Crystal & Space group & Functional & Formation energy referenced to the C2/m phases of K$_4$AuCuAs$_2$ and K$_4$AuCuP$_2$ [meV atom⁻¹] \\
\hline
K$_4$AuCuAsP & Cm & DFT-HSE06 & 0.370 \\